First-principles data

## InGaZnO4 in a low-density amorphous state at 4.75 g/cm³, O atom (bonded to 3 In and 1 Zn; 2.93 Å from the defect) at an O vacancy holding one H (charge +1; as H on metal; the missing O was bonded to 2 In and 1 Ga; nearest metals Ga at 1.8 Å, In at 2.3 Å, In at 2.7 Å, Zn at 3.2 Å and In at 3.5 Å)
LAK on r2SCAN geometries results
remark: such values missed their lab check; a learned potential made the glass
¹⁷O quadrupole coupling constant (C_Q): 2.06 MHz